Computed values

Formula  Space group  Functional  Remark  Energy of formation [eV/atom]  experiment
tetragonal ZnMnO3  I4/mcm, tetragonal  GGA-PBEsol  -  -1.5  -
FeMn2CSn  P4/mmm  PET-OMat-S (machine-learned potential)  -  0.0  -
normal spinel iron orthotitanate  -  GGA-PBEsol  -  -1.9  formation enthalpy = -356 kcal/mol (spinel, 298 K)
γ′-Cu3Al  -  r2SCAN meta-GGA  -  -0.2  Cu3Al (phase not stated): formation enthalpy = -16.8 kcal/mol (298 K)
rhombohedral HfMoCSi  R3m, rhombohedral  r2SCAN meta-GGA  -  -0.4  -
hexagonal AuAg  P-6m2, hexagonal  DFT-LDA  -  0.0  Ag0.5Au0.5 (alloy, Fm-3m): formation enthalpy = -0.95 kcal/mol (solid solution)
orthorhombic HfTiZr2O8  C222, orthorhombic  DFT-LDA  doubtful: it includes the strain energy of another functional's geometry  -3.7  -
B35 iron germanide  -  GGA-PBEsol  -  -0.2  -
tetragonal LuYCo8B8  P-4m2, tetragonal  GGA-PBE  -  -0.5  -
orthorhombic scandium niobate  Cmmm, orthorhombic  SevenNet-0 (machine-learned potential)  -  -3.0  -
Hf3TaN4  R-3m  rVV10  doubtful: it includes the strain energy of another functional's geometry  -1.5  -
trigonal NbSiC2  P3m1, trigonal  GGA-PBE  -  0.0  -